Simulation summary

PBEsol run on RuNiLaBaO6 [I-4] finished: calculated bandgap = 0.00 eV
SG4 run on Sn2CuAg5 [Fmm2], substitutional Zn impurity at the Ag site (site 2 of 5), 1 out of 20 finished: DOS within ~0.4 eV of EF = 0.263 states/eV per atom
r2SCAN run on Ca5S4Se [C2/m], (010) surface, 6.0 Å film finished: calculated bandgap = 1.79 eV
mTASK run on Cd2RaP2 [I4/mmm] finished: effective mass of electrons = 0.27 m₀
PBEsol run on ordered Zr0.5Ti0.5As [P6_3mc], (11-20) surface plane, t_film = 9.2 Å finished: workfunction = 4.09 eV
PBEsol run on Ge4Sn2STe5 [Cm] (remark: doubtful: the cells may differ in a second way, such as a distortion that only some of them made, so their differences needn't come from the stated change) finished: unit cell dimension a = 7.261 angstrom, b-axis length = 4.188 angstrom
EAM (force field) run on CoFe3Mo [P1] (remark: doubtful: the cell and its end members may not have kept one structure) finished: excess enthalpy over a mechanical mixture of I4/m MoFe4 and I4/m MoCo4 = -18.46 meV atom⁻¹
r2SCAN run on Hg4SSe3 [Pmm2], As substituting for Se (site 1 of 2), 1 in 12 finished: calculated HOMO-LUMO gap = 0.000 eV